Simulation summary

Compound	Symmetry	System	Functional	Remark	Result
Hf-Ir-Cu-Al compound Hf₃Ir₂CuAl₃	P31m	indium-for-iridium substitution (In_{Ir}), 1-in-6 replacement	HSE	-	electronic DOS in a window of about ±0.4 eV centered on the Fermi energy 0.257 states/eV per atom
Ba₂OHI	C2/m	-	r2SCAN+D3(BJ)-ATM	-	volume per atom 28 A^3/atom
ZrNi2Si2	I4/mmm	Ga substituting for Si, 25% Ga	GGA-PBEsol	-	electronic DOS in a window of about ±0.4 eV centered on the Fermi energy 0.677 states/eV per atom
Hf2Zr2C3	P-1	N substituting for C (next to 3 Hf and 3 Zr), 1 in 12	GGA-PBEsol	-	substitution energy -2.1 eV
Fe-Al compound FeAl₆	Cmcm	tin-for-aluminum substitution (Sn_{Al}) (site 1 of 3), 1-in-24 replacement	HSE	-	electronic DOS in a window of about ±0.4 eV centered on the Fermi energy 0.251 states/eV per atom
Mo-Al compound MoAl₄	Cm	-	WC	-	electronic DOS in a window of about ±0.4 eV centered on the Fermi energy 0.361 states/eV per atom
CuIrS2	C2/m	(100) surface, 11.7 Å film	SCAN+rVV10	doubtful: it includes the strain energy of another functional's geometry	surface energy σ 1.1 J/m^2
La-Zn compound La₃Zn₂	I4/mmm	(101) surface, 11.0 Å thin film	HISS	-	electronic DOS in a window of about ±0.2 eV centered on the Fermi energy 0.807 states/eV per atom
Fr₄TlF₅ (francium thallium fluoride)	I4	neutral vacancy on the fluorine sublattice (V_{F}) (5-fold site), calculated in a cell of 40 atoms	HLE17	-	net spin magnetization integrated over the cell 1 Bohr magnetons; maximum spin magnetic moment on a single atom 0.181 Bohr magnetons
full-Heusler LiRhGa₂	-	iron-for-rhodium substitution (Fe_{Rh}), 1-in-8 replacement	GGA-PBEsol	-	electronic DOS in a window of about ±0.4 eV centered on the Fermi energy 0.402 states/eV per atom; spin polarization near EF -4.23 %; maximum spin magnetic moment on a single atom 1.436 Bohr magnetons
YRhGa	Pnma	-	SG4	-	electronic DOS in a window of about ±0.4 eV centered on the Fermi energy 0.613 states/eV per atom
Cs₂PtF₄Cl₂	I4/mmm	-	r²SCAN	-	ΔEf -2.1 eV atom⁻¹
CaIr₂Ge₂ (calcium iridium germanide)	I4/mmm	-	optB88-vdW	-	electronic DOS in a window of about ±0.4 eV centered on the Fermi energy 0.297 states/eV per atom
HfCuGe₂ (hafnium copper germanide)	P4/nmm	(100) surface, 7.5 Å thin film	GGA-PBEsol	-	electronic DOS in a window of about ±0.2 eV centered on the Fermi energy 0.648 states/eV per atom
LaRh2PtB	P4/mmm	neutral N interstitial, 30-atom cell, from the pure elements	r2SCAN+SOC	doubtful: it includes the strain energy of another functional's geometry	E_f 1.1 eV
Zr-Pd-Au compound Zr₂Pd₂Au	Cmcm	(001) surface, 4.9 Å thin film	BEEF-vdW	-	vacuum work function 4.1 eV
Ti₄O₅ (titanium oxide)	I4/m	(001) surface, 8.3 Å thin film	PET-OMat-S (machine-learned potential)	-	surface energy σ 0.8 J/m^2
Fr₂SiCl₆	Fm3̄m	-	r2SCAN+D3(BJ)-ATM	-	calculated maximum gap around the Fermi energy 3.906 eV; calculated energy gap between occupied and unoccupied states 3.906 eV
Y-V-Sn compound YV₆Sn₆	P6/mmm	antimony-for-tin substitution (Sb_{Sn}) (6-fold site), 1-in-18 replacement	r2SCAN+SOC	-	electronic DOS in a window of about ±0.4 eV centered on the Fermi energy 0.569 states/eV per atom
MgBeZnTe₃ (magnesium beryllium zinc telluride)	P3m1	(112̄0) surface, 10.6 Å thin film	HISS+SOC	-	electron affinity 3.2 eV
ScRhSi₃ (scandium rhodium silicide)	Cmmm	platinum-for-rhodium substitution (Pt_{Rh}), 25% Pt-doped	r2SCAN+D3(BJ)+SOC	-	electronic DOS in a window of about ±0.4 eV centered on the Fermi energy 0.350 states/eV per atom
Y₂AgGe₂ (yttrium silver germanide)	P4/mbm	neutral antisite silver on the yttrium sublattice (Ag_{Y}), calculated in a cell of 30 atoms	HSE	-	electronic DOS in a window of about ±0.4 eV centered on the Fermi energy 0.347 states/eV per atom
BaTaRhO₆ (barium tantalum rhodium oxide)	P312	(112̄0) surface, 10.5 Å thin film	LDA	-	ionization energy 6.0 eV
wadsleyite (Mg₂SiO₄)	-	manganese-for-magnesium substitution (Mn_{Mg}) (site 1 of 3), 1-in-8 replacement	r2SCAN+rVV10	-	net spin magnetization integrated over the cell 5 Bohr magnetons; maximum spin magnetic moment on a single atom 4.311 Bohr magnetons
Cs₂AgAs (cesium silver arsenide)	Cmcm	neutral vacancy on the silver sublattice (V_{Ag}), calculated in a cell of 32 atoms	GGA-PBEsol	doubtful: the moment doesn't fit the electron count, so bands are partly filled on this k-mesh	net spin magnetization integrated over the cell 0.671 Bohr magnetons; maximum spin magnetic moment on a single atom 0.123 Bohr magnetons
Hf-Zn-In compound Hf₂ZnIn	P4/mmm	(110) surface, 8.5 Å thin film	LDA	-	surface energy σ 1.7 J/m^2
Sr-Pt-Cu-Al compound Sr₂Pt₄CuAl₃	P4̄m2	indium-for-aluminum substitution (In_{Al}) (4-fold site), 1-in-12 replacement	r2SCAN+rVV10+SOC	-	electronic DOS in a window of about ±0.4 eV centered on the Fermi energy 0.427 states/eV per atom
D024 TiPd3	P63/mmc	Bi substituting for Ti (site 2 of 2), 1 in 12	PET-OMAD-S (machine-learned potential)	-	substitution energy 1.8 eV
VNbO4	I41/a	(001) surface, 5.1 Å film	HISS	-	electron affinity 4.0 eV
Ca-Y-Pd compound CaY₂Pd	P4/mmm	-	HSE	-	electronic DOS in a window of about ±0.4 eV centered on the Fermi energy 0.738 states/eV per atom
Cu-Al compound Cu₃Al₂	R3̄m	(101̄1) surface, 4.7 Å thin film	GGA-PBEsol	-	electronic DOS in a window of about ±0.2 eV centered on the Fermi energy 0.449 states/eV per atom
Na10AsPO8Te2	P-4m2	-	GGA-PBEsol	-	isotropic shear modulus μ (Hill approximation) 15.37 GPa; E_VRH 39.87 GPa; maximum phonon frequency at Γ (simulation cell) 994.8 cm⁻¹; mixing enthalpy with respect to P4/nmm Na₅PO₄Te and P4/nmm Na₅AsO₄Te 0.685 meV per atom; ν_VRH 0.297; polycrystalline longitudinal sound velocity 4.371 km s⁻¹